| compound | symmetry | case | method | remark | CBM depth below vacuum [eV] |
|---|---|---|---|---|---|
| tricalcium aluminate (1 0 1) surface | #139 | 10.8-Å-thick slab | LDA | - | 2.49 |
| cadmium cobalt fluoride (CdCo2F6) | #162 | (10-10) face, 13.4-Å-thick slab | HSE | - | 3.29 |
| BaTiSe3 | P3m1 | (11-20) surface, 9.0 Å film | LDA | - | 3.39 |
| Au2Sr2PAs (11-20) surface | #187 | 6.6-Å-thick slab | r²SCAN | - | 3.88 |
| Zn2SeTe (1 1 0) surface | #122 | 10.4-Å-thick slab | HSE | - | 3.36 |
| scandium indium gallium nitride (ScIn3GaN5) | #44 | (1 0 0) face, 6.9-Å-thick slab | r²SCAN | doubtful: the cells may differ in a second way, such as a distortion that only some of them made, so their differences needn't come from the stated change | 4.30 |
| InSiTe3 | #162 | freestanding sheet, 2 ML | r²SCAN+D3(BJ) | - | 4.49 |
| InGaAs2 | P-4m2 | (100) surface, 6.2 Å film | r²SCAN | - | 4.58 |
| alpha-RuP4 | P21/c | (010) surface, 11.6 Å film | EV93 | - | 4.46 |
| indium aluminum antimonide (InAlSb2) | #115 | (1 0 0) face, 11.2-Å-thick slab | PBEsol+D3 | - | 3.97 |
| MoSTe | Imm2 | sheet, 1 layer | TASK | - | 3.77 |
| HgVO3 | P-1 | sheet, 2 layers | LDA | - | 5.86 |
| Hg5S2Se2Te | I-4m2 | (100) surface, 4.3 Å film | GGA-PBEsol | - | 4.32 |
| RbCs2AsF6 (1 1 0) surface | #225 | 10.0-Å-thick slab | optB88-vdW | - | 2.02 |
| calcium manganese fluoride (CaMnF6) | #12 | (0 1 0) face, 11.4-Å-thick slab | r²SCAN | - | 6.09 |
| LiTbSe2 | R-3m | (11-20) surface, 6.0 Å film | r²SCAN | - | 4.00 |
| Ba2SeTe (0 1 0) surface | #59 | 10.2-Å-thick slab | r²SCAN | - | 2.26 |
| HgAg2SiSe3Te (0 1 0) surface | #8 | 4.2-Å-thick slab | vdW-DF2 | - | 3.96 |
| Li6NCl3 (11-20) surface | #164 | 5.4-Å-thick slab | HSE | - | 1.31 |
| potassium sodium iodide (KNa4I5) | #71 | (1 0 0) face, 4.6-Å-thick slab | HSE12 | - | 1.88 |
| HfP2O6F2 | #164 | freestanding sheet, 3 ML | HISS+SOC | - | 2.15 |
| lanthanum lutetium scandium oxide (La2LuScO6) | #187 | (11-20) face, 3.8-Å-thick slab | r²SCAN+D3(BJ)-ATM | - | 1.69 |
| MgPb3SnS5 | R3m | (11-20) surface, 8.1 Å film | GGA-PBEsol | doubtful: the cells may differ in a second way, such as a distortion that only some of them made, so their differences needn't come from the stated change | 3.27 |
| SnCdAsSb (0 1 0) surface | #9 | 9.0-Å-thick slab | r²SCAN | - | 4.31 |